formula, system, method, remark, result
B on Si's site near the interface of nitrided SiO2 on the polar faces of 4H-SiC, "3.7 Å into the 4H-SiC from interface 1, the Si face, (0001), of 4H-SiC against nitrided SiO2", HISS, one site in one model; the same calculation in HSE06 missed its lab check, (0/-1) charge transition level above the VBM of 4H-SiC 1.45 eV
interstitial carbon near the 4H-SiC(0001)/Al2O3 interface, "0.6 Å inside the a-Al2O3 layer from interface 2, the (000-1) C face of 4H-SiC, (1 C, 1 O) bonding in the +2 charge state, (1 Al, 1 C, 1 O) in the -4 charge state", r2SCAN, one site in one model; includes a wider rearrangement of the stack; not converged with the cell's size; the same calculation in HSE06 missed its lab check, (0/-4) charge transition level above the VBM of 4H-SiC 1.44 eV